First-principles data

1. H2* + F* → HF* + H* step on the Al-terminated (110) facet of Al3Ta: optB88-vdW//rev-vdW-DF2 (remark: the same calculation in rev-vdW-DF2 missed its lab check) activation barrier with respect to the separately adsorbed reactants 1.60 eV